Computed values

| crystal | system | functional | remark | result |
|---|---|---|---|---|
| α-cristobalite SiO<sub>2</sub>(101) slab bearing 4.9 single silanols (≡Si-OH) per square nanometer of surface | band of the antisymmetric C-H stretch of CH3 bonded to two Al (the higher in wavenumber of 2 such; one mode per cell) at the reacting site after the step O-SiMe3* + Al2Me6 → O-Al2Me5* + SiMe4 (earlier: SiMe3(NMe2) binds at O-H and loses NMe2 as HNMe2), 1.6 nm² supercell | DFT (PBEsol) | not checked against measurements; the product may have lower forms | infrared intensity (per cell, field normal to the surface) 0.0 km/mol |
| otherwise clean Si0.75Ge0.25(001)-2×1 | band of the Si-Cl stretch of Cl bonded to Si (one mode per cell) at the reacting site before the step Cl* + H* → HCl(g) (at the two atoms of one dimer (Si-Cl and Si-H)), 2.4 nm² cell | rev-vdW-DF2 | not checked against measurements | infrared intensity (per cell, field normal to the surface) 22 km/mol |
| hydroxylated monoclinic ZrO<sub>2</sub>(-111) (bridging OH density 4.5 nm⁻²) | band of the O-H stretch of hydrogen-bonded OH bonded to two Zr (one mode per cell) at the reacting site before the step O-H* + O-HfCl3* → (O)2HfCl2* + HCl (earlier: HfCl4 binds at O-H and loses Cl as HCl), 1.3 nm² supercell | r²SCAN+rVV10 | not checked against measurements | infrared intensity (per cell, field normal to the surface) 52 km/mol |
| InGaZnO<sub>4</sub> (amorphous, surface OH: 6.9 nm⁻²) | band of the scissor of CH2 bonded to C and Zn (one mode per cell) at the reacting site before the step O-H* + O-ZnEt* → (O)2Zn* + C2H6 (earlier: ZnEt2 binds at O-H and loses Et as C2H6), 1.2 nm² supercell | DFT (PBEsol) | not checked against measurements; one small patch, and a learned potential made the glass; rough, from few k-points | infrared intensity (per cell, summed over both in-plane directions) 0.1 km/mol |
| Si(100)-(2×1) with 0.5 ML NH<sub>2</sub> and 0.5 ML H (one of each on every dimer, NH<sub>2</sub> all on one side of the row) | band of the symmetric N-H stretch of NH2 bonded to Si (the higher in wavenumber of 2 such; one mode per cell) at the reacting site after the step N-H* + MoO2Cl2 → N-MoO2Cl* + HCl, 1.2 nm² supercell | r²SCAN+rVV10 | not checked against measurements; the product may have lower forms | infrared intensity (per cell, field normal to the surface) 2.4 km/mol |
| β-Si<sub>3</sub>N<sub>4</sub>(0001) with 6.0 NH<sub>2</sub>/nm² and 6.0 NH/nm² | band of the rock of CH3 bonded to N (the 3rd highest in wavenumber of 3 such; 2 modes per cell) at the reacting site after the step N-Hf(NH2)(NMe2)2* + NH3 → N-Hf(NH2)2(NMe2)* + HNMe2 (earlier: Hf(NMe2)4 binds at N-H and loses NMe2 as HNMe2, then NH3 replaces the grafted group's NMe2 with NH2, releasing HNMe2), 1.5 nm² supercell | DFT (PBEsol) | not checked against measurements; another conformer than in r2SCAN+rVV10; the product may have lower forms | infrared intensity (per cell, field normal to the surface) 0.1 km/mol |
| pristine Ru(0001) slab | band of the umbrella of CH3 bonded to Al (one mode per cell) at the reacting site before the step AlMe2* → AlMe* + Me* (earlier: AlMe3 monomer dissociates at its bond to Me), 1.0 nm² supercell | r²SCAN+rVV10 | not checked against measurements; one Me had left the Al atom beforehand, which the equation doesn't show; other bonds also changed, which the equation doesn't show | infrared intensity (per cell, field normal to the surface) 10 km/mol |
| Ir(111), with a quarter layer of O in fcc hollows (2×2) | band of the rock of CH2 bonded to C and Ir (mixed with the skeletal bend at C bonded to three C and Ru; one mode per cell) at the reacting site after the step Ru(EtCp)2 → C14H17Ru* + H* (Ru(EtCp)2 dissociates at a C-H bond of an ethyl's CH3), 1.0 nm² cell | r²SCAN+rVV10 | not checked against measurements; the product may have lower forms | infrared intensity (per cell, field normal to the surface) 0.1 km/mol |
| m-HfO<sub>2</sub>(001), aminated, with bridging NH<sub>2</sub> and bridging OH densities of 3.8 and 3.8 per nm² respectively | band of the symmetric N-H stretch of NH2 bonded to two Hf (3 modes per cell) at the reacting site before the step N-H* + HfCl4 → N-HfCl3* + HCl, 1.1 nm² supercell | DFT (PBEsol) | not checked against measurements | infrared intensity (per cell, field normal to the surface) 5.1 km/mol |
| hydroxylated α-Al<sub>2</sub>O<sub>3</sub>(0001) surface with 15.3 bridging OH groups per nm² | band of the bend of OH bonded to two Al and Zn (the 2nd highest in wavenumber of 3 such; one mode per cell) at the reacting site after the step O-SiMe3* + ZnEt2 → O-ZnEt* + SiMe3Et (earlier: SiMe3(NMe2) binds at O-H and loses NMe2 as HNMe2), 1.4 nm² supercell | DFT (PBEsol) | not checked against measurements; another conformer than in r2SCAN+rVV10; the product may have lower forms; rough, from few k-points | infrared intensity (per cell, summed over both in-plane directions) 43 km/mol |
| Si<sub>0.5</sub>Ge<sub>0.5</sub>(100) with OH on the Si atom and H on the Ge atom of every dimer, alternating sides along the row | band of the bend of OH bonded to Si (mixed with the Si-O stretch of OH bonded to Si; motion of the slab's own bonds; one mode per cell) at the reacting site before the step O-H* + MoO2Cl2 → O-MoO2Cl* + HCl, 1.2 nm² supercell | DFT (PBEsol) | not checked against measurements; one random arrangement of the alloy; rough, from few k-points | infrared intensity (per cell, summed over both in-plane directions) 110 km/mol |
| pristine W(110) slab | band of the C-C stretch of CH3 bonded to C (mixed with the rock of CH3 bonded to C; skeletal bend at S bonded to C and three W; one mode per cell) at the reacting site after the step EtSH → SEt* + H* (EtSH dissociates at a bond to H), 1.1 nm² supercell | rev-vdW-DF2 | not checked against measurements; the product may have lower forms | infrared intensity (per cell, field normal to the surface) 0.8 km/mol |
| pristine Rh(111) slab | band of the C-H stretch of CH bonded to two C and Co (5 modes per cell) at the reacting site after the step CoCp(CO)2 → Co(C5H5)(CO)* + CO*, 1.0 nm² supercell | r²SCAN+rVV10 | not checked against measurements; the product may have lower forms | infrared intensity (per cell, field normal to the surface) 0.4 km/mol |
| clean p(2×2)-reconstructed Ge(100) surface with asymmetric dimers | band of the Mo-O stretch of O bonded to Mo (one mode per cell) at the reacting site before the step MoO2Cl* → MoO2* + Cl* (earlier: MoO2Cl2 dissociates at its bond to Cl), 1.3 nm² supercell | rev-vdW-DF2 | not checked against measurements | infrared intensity (per cell, field normal to the surface) 0.6 km/mol |
| pristine Mo(110) slab | band of the rock of CH3 bonded to Ga (the lower in wavenumber of 2 such; one mode per cell) at the reacting site after the step GaMe3 → GaMe2* + Me*, 1.1 nm² supercell | rev-vdW-DF2 | not checked against measurements; the product may have lower forms | infrared intensity (per cell, field normal to the surface) 0.1 km/mol |